Calculated properties

| crystal | case | functional | remark | Arrhenius activation energy of the reaction from the adsorbed state (250 °C) [eV] | log10 of the rate constant of the reaction from the adsorbed state in s⁻¹ (250 °C) | log10 of the reverse rate constant in s⁻¹ (250 °C) | log10 of the forward rate per site in s⁻¹, ignoring the reverse reaction (250 °C) |
|---|---|---|---|---|---|---|---|
| amorphous SiO2 with 4.1 OH per nm² | reaction O-H* + Ru(tmm)(CO)3 → O-Ru(CO)3(tmm·H)* (Ru(tmm)(CO)3 = tricarbonyl(trimethylenemethane)ruthenium) at a full inhibitor layer of (dimethylamino)trimethylsilane (bound by SiMe3(NMe2) + H* → SiC3H9* + C2H7N; 2.8 per nm²), 1.45 nm² cell, gas at 10 Pa | transition-state theory on optB88-vdW//r2SCAN+rVV10 | not checked against measurements; an unconfirmed saddle; one patch of a glass that a learned potential made; the slab has a lower form; with estimated vibrations | 2.82 | -15.2 | 6.1 | -22.7 |